DFT results

r2SCAN+rVV10 run on wurtzite-type GaN substituted with beryllium on 6.25% of the cation sites and compensating nitrogen vacancies on 2.08% of the nitrogen sites, fully relaxed Ga45Be3N47 supercell, one special quasi-random structure (remark: this method missed its lab check) finished: εxx^∞ (x ⊥ c) = 5.44, out-of-plane optical dielectric constant (parallel to c) = 5.66